Q: What does GGA-PBEsol give for La2ScAlO6 in P4/mmm?
A: The effective mass of electrons is 0.57 m0.

Task: estimate the r²SCAN result for AlScYN3 in Imm2 (biaxially strained by +2.4% in the (001) plane) (remark: doubtful).
Answer: effective mass of electrons 0.35 m0

Task: estimate the r²SCAN result for Mn2Ca3O7 in Cmc21 (+1.5% uniaxial deformation along [001]).
Answer: effective mass of electrons 0.64 m0

Q: What does WC give for ZnSn2O3 in C2/m (remark: doubtful)?
A: The effective mass of electrons is 0.68 m0.

Q: What does GGA-PBEsol give for TiHfAl4O10 in Amm2 (biaxially strained by -1.2% in the (001) plane)?
A: The effective mass of electrons is 4.20 m0.

Task: estimate the revPBE result for AlScO3 in I4/mcm.
Answer: effective mass of electrons 1.22 m0

Q: What does GGA-PBEsol give for Al2BiLaO6 in R32 (applied [1-100]–[0001] shear of +2.25%) (remark: doubtful: the cells may differ in a second way, such as a distortion that only some of them made, so their differences needn't come from the stated change)?
A: The effective mass of electrons is 0.35 m0.

Task: estimate the GGA-PBEsol result for TaYSr2O6 in Amm2 (in the Sr2ScTaO6 lattice) (remark: doubtful).
Answer: effective mass of electrons 0.52 m0

Task: estimate the r²SCAN result for MgGeO2 in P4/nmm.
Answer: effective mass of electrons 0.46 m0

Task: estimate the GFN1-xTB (tight binding) result for B6N5P in P-62m.
Answer: effective mass of electrons 0.49 m0

Task: estimate the PW91 result for theta-Al2O3 (biaxially strained by +1.6% in the (001) plane).
Answer: effective mass of electrons 0.37 m0

Task: estimate the GGA-PBEsol result for In2BAlN4 in Pm.
Answer: effective mass of electrons 0.16 m0

Q: What does GGA-PBE give for W2MoO9 in Cmmm (remark: doubtful)?
A: The effective mass of electrons is 0.23 m0.

Task: estimate the DFT-LDA result for Al3SbAs2 in P3m1.
Answer: effective mass of electrons 0.09 m0

Q: What does GGA-PBEsol give for InNaO2 in R-3m (biaxially strained by +2.4% in the (0001) plane)?
A: The effective mass of electrons is 0.26 m0.

Q: What does r2SCAN+D3(BJ) give for a two-dimensional crystal of In6Se5S (-1% uniaxial strain along the shortest lattice vector)?
A: The effective mass of electrons is 0.21 m0.

Task: estimate the r²SCAN result for ZrTiBa2O6 in P4/mmm (-2% uniaxial deformation along [100]).
Answer: effective mass of electrons 0.65 m0

Task: estimate the GGA-PBEsol result for PbMgSe2 in R3m.
Answer: effective mass of electrons 0.48 m0

Q: What does GGA-PBE give for PdCs2C2 in P-3m1?
A: The effective mass of electrons is 0.45 m0.

Q: What does vdW-DF-C09 give for TaCuO3 in R-3c?
A: The effective mass of electrons is 0.56 m0.

Q: What does GGA-PBEsol give for LaLuAl2O6 in Fm-3m?
A: The effective mass of electrons is 0.48 m0.

Task: estimate the GGA-PBEsol result for a two-dimensional crystal of SbCl3.
Answer: effective mass of electrons 0.70 m0

Q: What does SCAN give for Hf3TiO8 in Amm2 (on the lattice of Hf3ZrO8) (remark: doubtful)?
A: The effective mass of electrons is 2.65 m0.

Task: estimate the PW91 result for ZrSi2O6 in C222 (in the GeSi2O6 lattice).
Answer: effective mass of electrons 0.89 m0